- NiSb2Tb [P4/nmm], 121Sb Mössbauer spectrum: r2SCAN meta-GGA mean isomer shift against InSb 0.20 mm/s
- Ca3Sb3Tm [Cc], 121Sb Mössbauer spectrum: r2SCAN+rVV10 mean isomer shift against InSb 1.51 mm/s
- BiSb2SeY4 [P2/m], 121Sb Mössbauer spectrum: r2SCAN+rVV10 mean isomer shift against InSb 1.63 mm/s
- Cu2Mn2Sb4Sr3 [P-3m1], 121Sb Mössbauer spectrum: r2SCAN+rVV10 mean isomer shift against InSb 1.80 mm/s
- Sb5O7I [P-62c], 121Sb Mössbauer spectrum: r2SCAN+rVV10 mean isomer shift against InSb -3.76 mm/s
- CaO9P2Sb2 [Pnma], 121Sb Mössbauer spectrum: r2SCAN meta-GGA mean isomer shift against InSb -10.30 mm/s
- Rh4Sb3Sn [Pm], 121Sb Mössbauer spectrum: r2SCAN meta-GGA mean isomer shift against InSb 1.19 mm/s
- Ba2CuIr3Sb4 [P-4m2], 121Sb Mössbauer spectrum: r2SCAN meta-GGA mean isomer shift against InSb 1.42 mm/s
- Sb6Sc5Zr5 [Amm2], 121Sb Mössbauer spectrum: r2SCAN meta-GGA mean isomer shift against InSb 1.95 mm/s
- AsNi2Sb3 [Pm], 121Sb Mössbauer spectrum: r2SCAN meta-GGA mean isomer shift against InSb -0.91 mm/s
- S8Sb3Te2 [C2/m], 121Sb Mössbauer spectrum: r2SCAN+rVV10 mean isomer shift against InSb -7.22 mm/s
- FeIrSb6 [C2/m], 121Sb Mössbauer spectrum: r2SCAN+rVV10 mean isomer shift against InSb -0.31 mm/s